| Formula | Symmetry | Method | Alloy formation enthalpy from the R-3 parent compounds BaBiO3 and BaSbO3 [meV per atom] |
|---|---|---|---|
| rhombohedral Ba2BiSbO6 | R-3 | DFT (PBEsol) | -118.0 |